Simulation summary

[PBE0-D3(BJ)//ωB97X-D3(BJ)] gas-phase ion-pair formation e⁻ + CH2NMe2 → NMe2⁺ + CH2⁻ + e⁻, parent molecule: dimethylaminomethyl radical (remark: not checked against measurements; a ground state's spin is unsure; the ion is taken intact, though it has a lower isomer): thermochemical threshold E_th(0 K) = 12.21 eV
[B2GP-PLYP-D3(BJ)//ωB97X-D3(BJ)] gas-phase ion-pair formation e⁻ + VO(OiPr) → V(OiPr)⁺ + O⁻ + e⁻ (remark: not checked against measurements): thermochemical threshold E_th(0 K) = 11.52 eV
[r2SCAN-D4//PBE0-D3(BJ)] gas-phase reaction Ru(iPr-amd)3 → Ru(iPr-amd)2 + iPr-amd, iPr-amd: N,N'-diisopropylacetamidinato (remark: not checked against measurements): bond dissociation enthalpy, ΔH_298 = 298.8 kJ mol⁻¹
[ωB97X-D3(BJ)] gaseous BCl(NMe2)2⁺, doublet, cation of: chlorobis(dimethylamino)borane: B–Cl interatomic distance = 1.748 Å, center-to-ligand d_min(B–N) = 1.367 Å, max. central atom-ligand distance d(B-N) = 1.525 Å, smallest Cl–B–N valence angle = 111 °, ∠(Cl–B–N)_max = 128 °, θ_N-B-N = 121 °
[BEEF-vdW on rescaled rev-vdW-DF2 geometries] B substituting for one Ni atom at a depth of 4.2 Å in Al/Ni-terminated NiAl(110) (remark: the same calculation in rev-vdW-DF2 missed its lab check on pure metals): substitution energy ΔE_sub (B source: BH3 gas minus 3/2 H2, Ni sink: bulk ferromagnetic Ni) = 1.92 eV
[r2SCAN+rVV10] clean Si(001)-2×1 with rebonded SB steps, reaction SiH2Cl2(g) → SiHCl2* + H* (dissociative adsorption) at two neighbouring rebonded atoms at a step's foot (bare Si and bare Si), 4.73 nm² cell (remark: the steps were kept buckled, though a level form with spins is lower in some methods): zero-point vibrational energy (ZPVE) correction to the barrier height, measured from the adsorbed state = -0.04 eV, zero-point vibrational contribution to the energy of the activated complex, relative to the separated reactants = -0.03 eV, zero-point correction to E_ads before reaction = 0.01 eV
[LDA on r2SCAN geometries] AlAs (F-43m), 1/6[11-2](111) slip, glide set, on the plane adjacent to a pre-existing intrinsic stacking fault, as in twinning (remark: not checked against measurements): unstable stacking energy measured from the perfect lattice, with relaxation only perpendicular to the slip plane = 1347 mJ/m², generalized stacking fault energy (GSFE) at the end of the slip path, referenced to the perfect crystal, relaxed only normal to the fault plane = 15.2 mJ/m²
[PBEsol + Landauer transport] Ti at a (11-23)[1-100] STGB in hcp Ru, substitutional (Ru replaced), solute loading 1.21 atoms per nm² (remark: the same calculation in r2SCAN missed its lab check on pure metals' clean boundaries; may not be converged): Δγ_GB (specific resistance change from the clean GB) = 0.006 fΩ m², RA = 0.654 fΩ m², mean electron reflection probability = 53.0 %, conductance per area from the Landauer formula = 0.8117 ×10¹⁵ S/m²
[LAK on r2SCAN geometries] melt-quenched amorphous InGaZnO4 (quench rate 270 K/ps), O atom (bonded to 1 In, 1 Ga and 1 Zn; 2.32 Å from the defect) at an O vacancy holding two H (charge 0; as two H on metals; the missing O was bonded to 2 Ga and 1 Zn; nearest metals Zn at 1.8 Å, Ga at 2.0 Å, Ga at 2.2 Å, In at 3.6 Å and Zn at 3.7 Å) (remark: such values missed their lab check; a learned potential made the glass; includes a lasting rearrangement of the glass): oxygen-17 quadrupolar coupling C_Q = -5.19 MHz
[one-shot HSE06 on r2SCAN+rVV10 orbitals and geometries] unsupported 3-cation-layer slab model of the brookite TiO2 (100) surface, bare slab, Miller indices for a 9.2 × 5.4 × 5.1 Å cell (remark: not checked against measurements; the k-mesh can miss a band edge): ionisation potential referenced to the higher of the two faces' vacuum levels = 9.07 eV, ionization potential (IP) at the face with the lower vacuum level = 8.89 eV
[DFT (r2SCAN)] interstitial C at the Σ7 (321)[-111] symmetric tilt grain boundary in CsCl-type RuAl, solute coverage 3.0 atoms/nm²: shortest carbon-ruthenium distance = 1.97 Å, shortest carbon-aluminum distance = 2.06 Å, q_Bader(C solute) = -1.44 e, solute-induced expansion normal to the boundary (relative to the clean boundary) = 0.22 Å
[rev-vdW-DF2] SiHI* → SiH* + I* on the Si-terminated TaSi2(10-12) surface: TS Si···I distance (bond cleavage) = 2.71 Å, rigid-slab imaginary frequency at the first-order saddle point, given as a positive number = 30 cm-1, transition-state net Bader charge of the adsorbate = -0.24 e, ΔE_ZPE‡ for the forward reaction = 0.01 eV
[LC-ωPBE-D3(BJ)/SMD//B3LYP-D4] the aqueous cleavage of the Si-H bond of Si-H at a corner of a ten-atom cage cut from silicon and capped with H, as on a (111) face (a cluster model of silicon) by HF, 3 further explicit waters, etchant at 1 mol/L, direct path with no adduct (remark: this method missed its lab check): free energy of the pre-reaction complex with respect to the isolated reactants at 25 °C = 26.2 kJ mol⁻¹, ΔG(separated reactants → TS) at 25 °C for Si–H rupture accompanied by Si–F formation and 3 H transfers = 136.5 kJ mol⁻¹, relative Gibbs energy of the post-reaction complex (25 °C, separated reactants as zero) = -16.1 kJ mol⁻¹
[ωB97M-V//ωB97X-D3(BJ)] gaseous HfCl3(PMe3), name: trichloro(trimethylphosphine)hafnium (remark: not checked against measurements; a ground state's spin is unsure): electron affinity (adiabatic) = 0.68 eV
[transition-state theory on HSE06-D3(BJ)//r2SCAN+rVV10] amorphous SiO2 surface with an OH density of 4.1 nm⁻², reaction O-H* + Ru(PhEt)(Et-chd) → O-Ru(PhEt)(Et-chd·H)* (Ru(PhEt)(Et-chd) = (1-ethyl-1,4-cyclohexadiene)(ethylbenzene)ruthenium) at a full inhibitor layer of bis(dimethylamino)dimethylsilane (bound by SiMe2(NMe2)2 + H* → SiC4H12N* + C2H7N; 2.1 per nm²), less one molecule per cell,, lateral cell area 1.45 nm², under 10 Pa of gas (remark: not checked against measurements; a spectator ligand has slipped on or left its metal; one patch of a glass that a learned potential made; the product can fall back, so it assumes a further step that takes 1 s; the reference layer relaxed to a lower form; the slab has a lower form; with estimated vibrations): lg(r_net / s⁻¹) per site, competing pathways excluded, T = 150 °C = -18.3, lg(r_net / s⁻¹) per site, competing pathways excluded, T = 250 °C = -18.0, lg(r_net / s⁻¹) per site, competing pathways excluded, T = 350 °C = -17.7
[rev-vdW-DF2] reaction Ti(N(CH3)2)2Cl* + AlH(CH3)2Cl* → TiH(N(CH3)2)2Cl* + Al(CH3)2Cl* on Al-terminated γ-TiAl(110) (remark: the barrier may be far too high, as the path may not begin at the reactant's lowest pose): TS Al···H distance (bond cleavage) = 2.19 Å, Ti-H separation at the saddle point for the nascent bond = 2.11 Å, rigid-slab imaginary frequency at the first-order saddle point, given as a positive number = 92 cm-1, transition-state net Bader charge of the adsorbate = -2.12 e, ΔE_ZPE‡ for the forward reaction = 0.01 eV